Simulation summary

1. SrMg₂As₂ (#139): r2SCAN meta-GGA volumetric mass density 3.89 g/cm^3, E_hull (compound itself excluded from the hull) 136 meV atom⁻¹, crystal binding energy relative to isolated atoms 3.22 eV atom⁻¹
2. Na₅Cu₂Ni₃O₁₀ (#2): r2SCAN+U volumetric mass density 4.85 g/cm^3, E_hull (compound itself excluded from the hull) 21 meV atom⁻¹
3. Cs₂MgCrCl₆ (#12): r2SCAN+U+rVV10 volumetric mass density 3.35 g/cm^3, E_hull (compound itself excluded from the hull) 6 meV atom⁻¹
4. PbO₂ (#139): DFT (PBE) volumetric mass density 8.27 g/cm^3, E_hull (compound itself excluded from the hull) 358 meV atom⁻¹, crystal binding energy relative to isolated atoms 3.50 eV atom⁻¹ [experiment: PbO2 (P42/mnm): cohesive energy 970.7 kJ/mol, or 3.354 eV per atom (standard enthalpy of atomisation at 298 K); PbO2 (plattnerite, P42/mnm): density 9.64 g/cm³]
5. CsCuO2 (Cmcm): r2SCAN meta-GGA volumetric mass density 4.33 g/cm^3, E_hull (compound itself excluded from the hull) -82 meV atom⁻¹, crystal binding energy relative to isolated atoms 3.71 eV atom⁻¹
6. Cs2RbHgF5 (I4/mcm): r2SCAN meta-GGA volumetric mass density 5.21 g/cm^3, E_hull (compound itself excluded from the hull) 100 meV atom⁻¹, crystal binding energy relative to isolated atoms 3.19 eV atom⁻¹
7. NaPdAs (I4/mmm): r2SCAN meta-GGA volumetric mass density 5.56 g/cm^3, crystal binding energy relative to isolated atoms 3.21 eV atom⁻¹, DOS at the Fermi level 0.304 per eV per atom
8. TlScS₂ (#164): r2SCAN meta-GGA volumetric mass density 5.53 g/cm^3, crystal binding energy relative to isolated atoms 4.57 eV atom⁻¹
9. LiAlW₂O₈ (#3): r2SCAN meta-GGA volumetric mass density 5.48 g/cm^3, E_hull (compound itself excluded from the hull) 62 meV atom⁻¹, crystal binding energy relative to isolated atoms 6.16 eV atom⁻¹
10. KTl₂MoF₆ (#225): r2SCAN+U volumetric mass density 5.89 g/cm^3, E_hull (compound itself excluded from the hull) 10 meV atom⁻¹ [experiment: density 6 g/cm³ (elpasolite, powder)]
11. Cs₂C₇N₁₀ (#1): r2SCAN+rVV10 volumetric mass density 2.93 g/cm^3, E_hull (compound itself excluded from the hull) 40 meV atom⁻¹, crystal binding energy relative to isolated atoms 5.59 eV atom⁻¹
12. double perovskite Tl₂NiMnO₆: DFT (PBE) volumetric mass density 9.10 g/cm^3, E_hull (compound itself excluded from the hull) 128 meV atom⁻¹, crystal binding energy relative to isolated atoms 4.07 eV atom⁻¹
13. Zr₂CuP (#11): DFT (PBEsol) volumetric mass density 6.49 g/cm^3, DOS at the Fermi level 0.58 per eV per atom
14. NbBeB (#187): r2SCAN meta-GGA volumetric mass density 6.20 g/cm^3, E_hull (compound itself excluded from the hull) -71 meV atom⁻¹, crystal binding energy relative to isolated atoms 6.19 eV atom⁻¹, DOS at the Fermi level 0.08 per eV per atom
15. SnIF (P4/nmm): r2SCAN+rVV10 volumetric mass density 5.78 g/cm^3, crystal binding energy relative to isolated atoms 3.37 eV atom⁻¹
16. NaTaWS4 (P2/m), no spin: r2SCAN meta-GGA volumetric mass density 6.66 g/cm^3, crystal binding energy relative to isolated atoms 5.25 eV atom⁻¹
17. LiH₅TeO₆ (#1): r2SCAN+rVV10 volumetric mass density 3.33 g/cm^3, E_hull (compound itself excluded from the hull) 43 meV atom⁻¹, crystal binding energy relative to isolated atoms 3.74 eV atom⁻¹
18. NaMnBi (#129): r2SCAN+rVV10 volumetric mass density 6.18 g/cm^3, E_hull (compound itself excluded from the hull) -79 meV atom⁻¹, crystal binding energy relative to isolated atoms 2.72 eV atom⁻¹
19. NaBiS₂ (#227): DFT (PBE) volumetric mass density 5.04 g/cm^3, E_hull (compound itself excluded from the hull) -100 meV atom⁻¹, crystal binding energy relative to isolated atoms 3.19 eV atom⁻¹
20. Ca₃YMn₃O₉ (#1): r2SCAN+U volumetric mass density 4.31 g/cm^3, E_hull (compound itself excluded from the hull) 74 meV atom⁻¹
21. SrZnAl (#194): r2SCAN meta-GGA volumetric mass density 3.84 g/cm^3, E_hull (compound itself excluded from the hull) 47 meV atom⁻¹, crystal binding energy relative to isolated atoms 2.52 eV atom⁻¹, DOS at the Fermi level 0.68 per eV per atom
22. EuLuN₂ (#129): r2SCAN meta-GGA volumetric mass density 10.07 g/cm^3, E_hull (compound itself excluded from the hull) 45 meV atom⁻¹, crystal binding energy relative to isolated atoms 5.56 eV atom⁻¹, DOS at the Fermi level 0.81 per eV per atom
23. CsZnInF6 (Imma): DFT (PBE) volumetric mass density 4.33 g/cm^3, E_hull (compound itself excluded from the hull) -31 meV atom⁻¹, crystal binding energy relative to isolated atoms 3.78 eV atom⁻¹
24. Fe9Co3Ni4 (Pm-3m): r2SCAN meta-GGA volumetric mass density 8.26 g/cm^3, E_hull (compound itself excluded from the hull) 66 meV atom⁻¹, crystal binding energy relative to isolated atoms 4.75 eV atom⁻¹, DOS at the Fermi level 1.09 per eV per atom